First-principles data

Q: What does r2SCAN+rVV10 give for ZrO2 (polar orthorhombic Pca2₁) doped with Sc on 12.5% of the cation sublattice and charge-balanced by vacancies on 3.12% of O sites ((001)-oriented film, ε = 0% (biaxial), one Zr28Sc4O62 special quasirandom structure, monodomain, x1 along the long cell axis, x3 along P referenced to fluorite)?
A: The elastic constant C33 without internal-strain relaxation is 432 GPa.

Q: What does r2SCAN+rVV10 give for Pca2₁ ZrO2 with Y on 6.25% and V on 6.25% of the cation sites (fully relaxed, one Zr28Y2V2O64 special quasirandom structure (SQS), single-domain, x_1 along the long axis and x_3 along P, with P referenced to fluorite)?
A: The elastic constant C33 without internal-strain relaxation is 431 GPa.